Calculated properties

Within r²SCAN+rVV10, SnSbTe3 [P-1, #2] is found to have a lattice constant a of 4.254 Å, a lattice constant b of 7.303 Å and a lattice constant c of 10.43 Å.